Q: What does r2SCAN+rVV10 give for VN(100) (Fm-3m) deposited on CdSe(100) (F-43m) (remark: this method failed a lab check: work of separation)?
A: The work of separation W_sep is 0.534 J/m².

Q: What does r2SCAN+rVV10 with HSE06 band edges give for Pd(110) (Fm-3m) on top of LaAlO3(110) (Pm-3m) (remark: this method failed a lab check: a barrier's change between two metals on one substrate)?
A: The Schottky barrier to the conduction band is 2.02 eV and the Schottky barrier to the valence band is 2.85 eV.

Q: What does r2SCAN+rVV10 give for La2Zr2O7(110) (Fd-3m) deposited on Si3Ge(112) (P-4m2) [diamond structure (110)]?
A: The work of separation W_sep is 1.36 J/m², the shortest interatomic distance across the interface is 1.72 Å and the potential step due to the interface dipole is -2.06 eV.

Task: estimate the r2SCAN+rVV10 result for In(101) (I4/mmm) deposited on MoO2(010) (P2_1/c).
Answer: work of separation W_sep 0.904 J/m², shortest interatomic distance across the interface 2.22 Å and work function of In minus that of MoO2 -2.14 eV